Simulation summary

Calculations on an O atom (neighbours Ga at 1.89 Å (which has 3 O), Ga at 1.89 Å (5 O), Zn at 1.96 Å (4 O); 3.18 Å from the defect) at an O vacancy (charge 0; the missing O was bonded to 2 Ga and 1 Zn; nearest metals Zn at 1.5 Å, Ga at 1.9 Å, Ga at 2.4 Å, Ga at 2.9 Å and Zn at 3.2 Å) in a-GaZnO (Ga:Zn = 1:2) (1 eV broadening, energy scale calibrated to ZnO's measured peak) with r²SCAN with half a core hole (remark: not checked against measurements; a learned potential made the glass; includes a lasting rearrangement of the glass) yield a peak cross-section of the O K-edge absorption (1st of 3 peaks) of 1.05 Mb, a peak cross-section of the O K-edge absorption (2nd of 3 peaks) of 1.14 Mb and a peak cross-section of the O K-edge absorption (3rd of 3 peaks) of 0.55 Mb. With LAK with a full core hole on r²SCAN geometries, we obtain for an O atom (neighbours Ga at 1.90 Å (which has 4 O), Zn at 1.96 Å (4 O), Zn at 1.98 Å (4 O), Zn at 2.36 Å (5 O)) in a-GaZnO (Ga:Zn = 1:5) (defect-free, quenched sample 4, 1 eV broadening, energy scale calibrated to ZnO's measured peak) (remark: not checked against measurements; a learned potential made the glass) a peak cross-section of the O K-edge absorption (1st of 2 peaks) of 1.07 Mb and a peak cross-section of the O K-edge absorption (2nd of 2 peaks) of 0.44 Mb. With LAK with a full core hole on r²SCAN geometries, we obtain for an O atom (neighbours Ga at 1.84 Å (which has 4 O), Zn at 2.01 Å (4 O), In at 2.05 Å (5 O)) in amorphous In-Ga-Zn oxide (In:Ga:Zn = 1:3:2) (defect-free, quenched sample 5, 1 eV broadening, energy scale calibrated to ZnO's measured peak) (remark: not checked against measurements; a learned potential made the glass) a peak cross-section of the O K-edge absorption (1st of 2 peaks) of 1.07 Mb and a peak cross-section of the O K-edge absorption (2nd of 2 peaks) of 0.37 Mb. With r²SCAN with a full core hole, we obtain for the mean spectrum of 8 random O atoms in amorphous Ga-Zn oxide (Ga:Zn = 5:1) (defect-free, quenched sample 3, 1 eV broadening, energy scale calibrated to ZnO's measured peak) (remark: not checked against measurements; a learned potential made the glass) a peak cross-section of the O K-edge absorption (the only peak) of 1.09 Mb. With LAK with a full core hole on r²SCAN geometries, we obtain for an O atom (neighbours Ga at 1.97 Å (which has 5 O), Ga at 2.05 Å (6 O), In at 2.33 Å (6 O), In at 2.33 Å (6 O)) in a-InGaO (In:Ga = 3:1) (defect-free, quenched sample 6, 1 eV broadening, energy scale calibrated to ZnO's measured peak) (remark: not checked against measurements; a learned potential made the glass) a peak cross-section of the O K-edge absorption (1st of 3 peaks) of 0.92 Mb, a peak cross-section of the O K-edge absorption (2nd of 3 peaks) of 0.56 Mb and a peak cross-section of the O K-edge absorption (3rd of 3 peaks) of 0.87 Mb. With LAK with a full core hole on r²SCAN geometries, we obtain for an O atom (neighbours Ga at 1.86 Å (which has 4 O), Ga at 2.12 Å (5 O), In at 2.18 Å (6 O), In at 2.20 Å (6 O)) in a-InGaO (In:Ga = 1:2) (defect-free, quenched sample 1, 1 eV broadening, energy scale calibrated to ZnO's measured peak) (remark: not checked against measurements; a learned potential made the glass) a peak cross-section of the O K-edge absorption (1st of 3 peaks) of 1.41 Mb, a peak cross-section of the O K-edge absorption (2nd of 3 peaks) of 0.66 Mb and a peak cross-section of the O K-edge absorption (3rd of 3 peaks) of 0.50 Mb. Calculations on an O atom (neighbours Zn at 1.97 Å (which has 4 O), Zn at 1.97 Å (4 O), In at 2.20 Å (6 O), In at 2.37 Å (6 O)) in amorphous mixed oxide of indium, gallium and zinc in the atomic proportions 1:3:6 (defect-free, quenched sample 6, 1 eV broadening, energy scale calibrated to ZnO's measured peak) with r²SCAN with a full core hole (remark: not checked against measurements; a learned potential made the glass) yield a peak cross-section of the O K-edge absorption (1st of 2 peaks) of 1.31 Mb and a peak cross-section of the O K-edge absorption (2nd of 2 peaks) of 0.79 Mb. With LAK with a full core hole on r²SCAN geometries, we obtain for an O atom (neighbours In at 2.04 Å (which has 4 O), In at 2.12 Å (5 O), In at 2.15 Å (5 O); 2.58 Å from the defect) at an O vacancy (charge +2; the missing O was bonded to 3 In; nearest metals In at 2.4 Å, In at 2.5 Å, In at 3.0 Å, Zn at 3.1 Å and In at 3.2 Å) in amorphous mixed oxide of indium, gallium and zinc in the atomic proportions 3:1:1 (1 eV broadening, energy scale calibrated to ZnO's measured peak) (remark: not checked against measurements; a learned potential made the glass) a peak cross-section of the O K-edge absorption (1st of 2 peaks) of 1.17 Mb and a peak cross-section of the O K-edge absorption (2nd of 2 peaks) of 0.68 Mb. Calculations on an O atom (neighbours In at 2.05 Å (which has 5 O), In at 2.13 Å (4 O), In at 2.19 Å (5 O); 3.24 Å from the defect) at an O vacancy (charge 0; the missing O was bonded to 3 In and 1 Zn; nearest metals In at 2.0 Å, In at 2.1 Å, In at 2.5 Å, Zn at 2.8 Å and In at 3.0 Å) in a-InZnO (In:Zn = 2:1) (1 eV broadening, energy scale calibrated to ZnO's measured peak) with LAK with a full core hole on r²SCAN geometries (remark: not checked against measurements; a learned potential made the glass; it may ionize in a larger cell) yield a peak cross-section of the O K-edge absorption (1st of 2 peaks) of 0.60 Mb and a peak cross-section of the O K-edge absorption (2nd of 2 peaks) of 1.02 Mb. Calculations on an O atom (neighbours Zn at 1.93 Å (which has 4 O), Zn at 1.98 Å (5 O), Zn at 1.99 Å (4 O), Zn at 2.10 Å (5 O)) in amorphous mixed oxide of indium, gallium and zinc in the atomic proportions 1:1:4 (defect-free, quenched sample 5, 1 eV broadening, energy scale calibrated to ZnO's measured peak) with r²SCAN with half a core hole (remark: not checked against measurements; a learned potential made the glass) yield a peak cross-section of the O K-edge absorption (1st of 3 peaks) of 1.23 Mb, a peak cross-section of the O K-edge absorption (2nd of 3 peaks) of 1.06 Mb and a peak cross-section of the O K-edge absorption (3rd of 3 peaks) of 0.79 Mb. With LAK with a full core hole on r²SCAN geometries, we obtain for an O atom (neighbours Ga at 1.82 Å (which has 4 O), Ga at 1.86 Å (4 O), Zn at 2.03 Å (4 O)) in amorphous In-Ga-Zn oxide (In:Ga:Zn = 1:1:2) (defect-free, quenched sample 5, 1 eV broadening, energy scale calibrated to ZnO's measured peak) (remark: not checked against measurements; a learned potential made the glass) a peak cross-section of the O K-edge absorption (1st of 2 peaks) of 1.33 Mb and a peak cross-section of the O K-edge absorption (2nd of 2 peaks) of 0.42 Mb. Calculations on an O atom (neighbours Ga at 1.83 Å (which has 4 O), Ga at 1.88 Å (4 O), Ga at 1.92 Å (4 O); 2.42 Å from the defect) at an O vacancy (charge +2; the missing O was bonded to 3 Ga; nearest metals Ga at 2.2 Å, Ga at 2.6 Å, Ga at 2.9 Å, Ga at 3.1 Å and Ga at 3.1 Å) in amorphous In-Ga oxide (In:Ga = 1:5) (1 eV broadening, energy scale calibrated to ZnO's measured peak) with r²SCAN with half a core hole (remark: not checked against measurements; a learned potential made the glass) yield a peak cross-section of the O K-edge absorption (1st of 3 peaks) of 1.31 Mb, a peak cross-section of the O K-edge absorption (2nd of 3 peaks) of 1.30 Mb and a peak cross-section of the O K-edge absorption (3rd of 3 peaks) of 0.49 Mb. Calculations on an O atom (neighbours Ga at 1.86 Å (which has 4 O), In at 2.10 Å (4 O), In at 2.14 Å (5 O)) in InGaZnO4 (amorphous, low density, 5.53 g/cm³) (defect-free, quenched sample 6, 1 eV broadening, energy scale calibrated to ZnO's measured peak) with r²SCAN with half a core hole (remark: not checked against measurements; a learned potential made the glass) yield a peak cross-section of the O K-edge absorption (the only peak) of 1.26 Mb. With r²SCAN with a full core hole, we obtain for an O atom (neighbours Ga at 1.91 Å (which has 4 O), Zn at 2.03 Å (4 O), In at 2.11 Å (4 O), In at 2.22 Å (5 O); 2.43 Å from the defect) at an O vacancy (charge +2; the missing O was bonded to 2 In, 1 Ga and 1 Zn; nearest metals In at 2.0 Å, Zn at 2.3 Å, Ga at 2.3 Å, In at 2.7 Å and In at 3.4 Å) in amorphous mixed oxide of indium, gallium and zinc in the atomic proportions 4:2:3 (1 eV broadening, energy scale calibrated to ZnO's measured peak) (remark: not checked against measurements; a learned potential made the glass; the structure isn't a minimum in HSE06) a peak cross-section of the O K-edge absorption (1st of 4 peaks) of 0.82 Mb, a peak cross-section of the O K-edge absorption (2nd of 4 peaks) of 0.95 Mb, a peak cross-section of the O K-edge absorption (3rd of 4 peaks) of 0.96 Mb and a peak cross-section of the O K-edge absorption (4th of 4 peaks) of 0.52 Mb. With r²SCAN with half a core hole, we obtain for an O atom (neighbours Zn at 1.90 Å (which has 4 O), In at 2.10 Å (5 O), In at 2.12 Å (6 O)) in a-InZnO (In:Zn = 1:3) (defect-free, quenched sample 5, 1 eV broadening, energy scale calibrated to ZnO's measured peak) (remark: not checked against measurements; a learned potential made the glass) a peak cross-section of the O K-edge absorption (1st of 3 peaks) of 0.92 Mb, a peak cross-section of the O K-edge absorption (2nd of 3 peaks) of 0.98 Mb and a peak cross-section of the O K-edge absorption (3rd of 3 peaks) of 0.59 Mb. With r²SCAN with half a core hole, we obtain for an O atom (neighbours Ga at 2.08 Å (which has 5 O), In at 2.17 Å (4 O), In at 2.25 Å (5 O), In at 2.32 Å (6 O); 3.05 Å from the defect) at an O vacancy (charge +2; the missing O was bonded to 3 In; nearest metals In at 2.3 Å, In at 2.6 Å, Ga at 2.9 Å, In at 3.3 Å and Ga at 3.4 Å) in a-InGaO (In:Ga = 2:1) (1 eV broadening, energy scale calibrated to ZnO's measured peak) (remark: not checked against measurements; a learned potential made the glass) a peak cross-section of the O K-edge absorption (1st of 3 peaks) of 0.86 Mb, a peak cross-section of the O K-edge absorption (2nd of 3 peaks) of 0.86 Mb and a peak cross-section of the O K-edge absorption (3rd of 3 peaks) of 1.02 Mb. With r²SCAN with a full core hole, we obtain for an O atom (neighbours In at 2.09 Å (which has 4 O), In at 2.17 Å (6 O), In at 2.19 Å (5 O), In at 2.27 Å (6 O)) in amorphous mixed oxide of indium, gallium and zinc in the atomic proportions 4:1:1 (defect-free, quenched sample 7, 1 eV broadening, energy scale calibrated to ZnO's measured peak) (remark: not checked against measurements; a learned potential made the glass) a peak cross-section of the O K-edge absorption (1st of 3 peaks) of 1.03 Mb, a peak cross-section of the O K-edge absorption (2nd of 3 peaks) of 0.76 Mb and a peak cross-section of the O K-edge absorption (3rd of 3 peaks) of 0.74 Mb. With LAK with a full core hole on r²SCAN geometries, we obtain for an O atom (neighbours Ga at 1.87 Å (which has 4 O), In at 2.25 Å (5 O), In at 2.25 Å (5 O), In at 2.41 Å (6 O)) in amorphous mixed oxide of indium, gallium and zinc in the atomic proportions 2:3:1 (defect-free, quenched sample 5, 1 eV broadening, energy scale calibrated to ZnO's measured peak) (remark: not checked against measurements; a learned potential made the glass) a peak cross-section of the O K-edge absorption (1st of 4 peaks) of 0.87 Mb, a peak cross-section of the O K-edge absorption (2nd of 4 peaks) of 1.02 Mb, a peak cross-section of the O K-edge absorption (3rd of 4 peaks) of 0.50 Mb and a peak cross-section of the O K-edge absorption (4th of 4 peaks) of 0.39 Mb. With LAK with a full core hole on r²SCAN geometries, we obtain for an O atom (neighbours Ga at 1.97 Å (which has 5 O), In at 2.17 Å (5 O), In at 2.32 Å (5 O), In at 2.33 Å (5 O)) in amorphous mixed oxide of indium, gallium and zinc in the atomic proportions 2:2:1 (defect-free, quenched sample 6, 1 eV broadening, energy scale calibrated to ZnO's measured peak) (remark: not checked against measurements; a learned potential made the glass) a peak cross-section of the O K-edge absorption (1st of 3 peaks) of 1.07 Mb, a peak cross-section of the O K-edge absorption (2nd of 3 peaks) of 0.76 Mb and a peak cross-section of the O K-edge absorption (3rd of 3 peaks) of 0.76 Mb. With r²SCAN with a full core hole, we obtain for an O atom (neighbours Zn at 1.91 Å (which has 4 O), Zn at 1.98 Å (4 O), In at 2.20 Å (5 O), In at 2.39 Å (6 O); 2.67 Å from the defect) at an O vacancy (charge +2; the missing O was bonded to 3 In and 1 Zn; nearest metals In at 2.2 Å, In at 2.6 Å, Zn at 2.7 Å, In at 2.7 Å and In at 3.3 Å) in amorphous In-Ga-Zn oxide (In:Ga:Zn = 2:1:1) (1 eV broadening, energy scale calibrated to ZnO's measured peak) (remark: not checked against measurements; a learned potential made the glass; includes a lasting rearrangement of the glass) a peak cross-section of the O K-edge absorption (1st of 4 peaks) of 1.03 Mb, a peak cross-section of the O K-edge absorption (2nd of 4 peaks) of 0.63 Mb, a peak cross-section of the O K-edge absorption (3rd of 4 peaks) of 0.45 Mb and a peak cross-section of the O K-edge absorption (4th of 4 peaks) of 0.40 Mb. Calculations on an O atom (neighbours In at 2.12 Å (which has 5 O), In at 2.17 Å (5 O), In at 2.22 Å (6 O)) in a-InZnO (In:Zn = 5:1) (defect-free, quenched sample 6, 1 eV broadening, energy scale calibrated to ZnO's measured peak) with r²SCAN with a full core hole (remark: not checked against measurements; a learned potential made the glass) yield a peak cross-section of the O K-edge absorption (1st of 2 peaks) of 1.24 Mb and a peak cross-section of the O K-edge absorption (2nd of 2 peaks) of 0.71 Mb. Calculations on an O atom (neighbours Zn at 1.92 Å (which has 4 O), Zn at 2.06 Å (4 O), In at 2.13 Å (5 O), In at 2.37 Å (6 O); 2.03 Å from the defect) at an O vacancy (charge +2; the missing O was bonded to 1 In and 3 Zn; nearest metals Zn at 2.2 Å, In at 2.2 Å, Zn at 2.3 Å, Zn at 2.3 Å and In at 2.8 Å) in amorphous mixed oxide of indium, gallium and zinc in the atomic proportions 5:1:3 (1 eV broadening, energy scale calibrated to ZnO's measured peak) with LAK with a full core hole on r²SCAN geometries (remark: not checked against measurements; a learned potential made the glass) yield a peak cross-section of the O K-edge absorption (1st of 4 peaks) of 1.10 Mb, a peak cross-section of the O K-edge absorption (2nd of 4 peaks) of 0.88 Mb, a peak cross-section of the O K-edge absorption (3rd of 4 peaks) of 0.50 Mb and a peak cross-section of the O K-edge absorption (4th of 4 peaks) of 0.34 Mb. With r²SCAN with half a core hole, we obtain for an O atom (neighbours Ga at 1.90 Å (which has 5 O), Ga at 2.00 Å (5 O), In at 2.08 Å (6 O), In at 2.20 Å (6 O)) in a-InGaO (In:Ga = 1:1) (defect-free, quenched sample 6, 1 eV broadening, energy scale calibrated to ZnO's measured peak) (remark: not checked against measurements; a learned potential made the glass) a peak cross-section of the O K-edge absorption (1st of 2 peaks) of 1.46 Mb and a peak cross-section of the O K-edge absorption (2nd of 2 peaks) of 0.83 Mb. Calculations on an O atom (neighbours Zn at 2.00 Å (which has 4 O), In at 2.05 Å (5 O), In at 2.13 Å (6 O), Zn at 2.18 Å (5 O)) in amorphous mixed oxide of indium, gallium and zinc in the atomic proportions 2:1:3 (defect-free, quenched sample 6, 1 eV broadening, energy scale calibrated to ZnO's measured peak) with LAK with a full core hole on r²SCAN geometries (remark: not checked against measurements; a learned potential made the glass) yield a peak cross-section of the O K-edge absorption (1st of 2 peaks) of 1.04 Mb and a peak cross-section of the O K-edge absorption (2nd of 2 peaks) of 1.17 Mb. With r²SCAN with a full core hole, we obtain for an O atom (neighbours Ga at 1.79 Å (which has 4 O), Ga at 1.84 Å (4 O)) in non-crystalline Ga2O3 (defect-free, quenched sample 6, 1 eV broadening, energy scale calibrated to ZnO's measured peak) (remark: not checked against measurements; a learned potential made the glass) a peak cross-section of the O K-edge absorption (the only peak) of 1.00 Mb. With r²SCAN with a full core hole, we obtain for an O atom (of a hydroxyl; neighbours Ga at 1.91 Å (which has 5 O), Zn at 1.94 Å (4 O); H at 0.975 Å; 0.97 Å from the defect) at interstitial H (charge +1; as a hydroxyl; nearest metals Zn at 2.3 Å, Ga at 2.4 Å, Ga at 2.9 Å, Zn at 3.0 Å and Ga at 3.1 Å) in amorphous Ga-Zn oxide (Ga:Zn = 2:1) (1 eV broadening, energy scale calibrated to ZnO's measured peak) (remark: not checked against measurements; a learned potential made the glass; includes a lasting rearrangement of the glass) a peak cross-section of the O K-edge absorption (1st of 2 peaks) of 1.58 Mb and a peak cross-section of the O K-edge absorption (2nd of 2 peaks) of 0.67 Mb. With r²SCAN with a full core hole, we obtain for an O atom (of a hydroxyl; neighbours Ga at 1.98 Å (which has 4 O), In at 2.24 Å (5 O), In at 2.31 Å (6 O); H at 1.031 Å; 1.03 Å from the defect) at interstitial H (charge +1; as a hydroxyl; nearest metals In at 2.6 Å, In at 2.7 Å, Ga at 2.7 Å, In at 2.8 Å and In at 3.0 Å) in amorphous In-Ga-Zn oxide (In:Ga:Zn = 2:1:2) (1 eV broadening, energy scale calibrated to ZnO's measured peak) (remark: not checked against measurements; a learned potential made the glass) a peak cross-section of the O K-edge absorption (1st of 2 peaks) of 1.00 Mb and a peak cross-section of the O K-edge absorption (2nd of 2 peaks) of 1.40 Mb. Calculations on an O atom (neighbours In at 2.08 Å (which has 4 O), In at 2.10 Å (6 O), In at 2.11 Å (5 O), In at 2.23 Å (6 O); 2.82 Å from the defect) at an O vacancy (charge +2; the missing O was bonded to 4 In; nearest metals In at 2.4 Å, In at 2.6 Å, In at 2.6 Å, In at 2.7 Å and Ga at 3.8 Å) in amorphous In-Ga-Zn oxide (In:Ga:Zn = 3:2:1) (1 eV broadening, energy scale calibrated to ZnO's measured peak) with LAK with a full core hole on r²SCAN geometries (remark: not checked against measurements; a learned potential made the glass) yield a peak cross-section of the O K-edge absorption (1st of 4 peaks) of 0.78 Mb, a peak cross-section of the O K-edge absorption (2nd of 4 peaks) of 0.84 Mb, a peak cross-section of the O K-edge absorption (3rd of 4 peaks) of 0.79 Mb and a peak cross-section of the O K-edge absorption (4th of 4 peaks) of 0.68 Mb. Calculations on an O atom (neighbours Ga at 1.81 Å (which has 4 O), Zn at 2.00 Å (4 O), In at 2.22 Å (6 O)) in amorphous mixed oxide of indium, gallium and zinc in the atomic proportions 3:1:2 (defect-free, quenched sample 5, 1 eV broadening, energy scale calibrated to ZnO's measured peak) with r²SCAN with a full core hole (remark: not checked against measurements; a learned potential made the glass) yield a peak cross-section of the O K-edge absorption (1st of 4 peaks) of 0.87 Mb, a peak cross-section of the O K-edge absorption (2nd of 4 peaks) of 0.87 Mb, a peak cross-section of the O K-edge absorption (3rd of 4 peaks) of 0.78 Mb and a peak cross-section of the O K-edge absorption (4th of 4 peaks) of 0.53 Mb. Calculations on an O atom (neighbours Zn at 1.95 Å (which has 4 O), Zn at 1.97 Å (4 O), In at 2.17 Å (5 O), In at 2.48 Å (6 O)) in a-InZnO (In:Zn = 1:2) (defect-free, quenched sample 6, 1 eV broadening, energy scale calibrated to ZnO's measured peak) with r²SCAN with half a core hole (remark: not checked against measurements; a learned potential made the glass) yield a peak cross-section of the O K-edge absorption (1st of 2 peaks) of 0.94 Mb and a peak cross-section of the O K-edge absorption (2nd of 2 peaks) of 0.94 Mb. Calculations on an O atom (neighbours Zn at 1.95 Å (which has 4 O), Zn at 1.99 Å (4 O), Zn at 1.99 Å (4 O), Zn at 2.05 Å (5 O)) in a-InZnO (In:Zn = 1:5) (defect-free, quenched sample 5, 1 eV broadening, energy scale calibrated to ZnO's measured peak) with LAK with a full core hole on r²SCAN geometries (remark: not checked against measurements; a learned potential made the glass) yield a peak cross-section of the O K-edge absorption (1st of 3 peaks) of 1.14 Mb, a peak cross-section of the O K-edge absorption (2nd of 3 peaks) of 0.72 Mb and a peak cross-section of the O K-edge absorption (3rd of 3 peaks) of 0.47 Mb.